DFT results

We ran DFT-PBEsol on Nb substituting for Hf in HfMo2 (Fd-3m) (1 in 8) and found that its substitution energy is 0.66 eV.
When Sb substituting for Ge (next to 4 Si) in SnSi2Ge3 (P3m1) (1 in 12) is calculated with SevenNet-l3i5 (machine-learned potential), the substitution energy is 0.49 eV.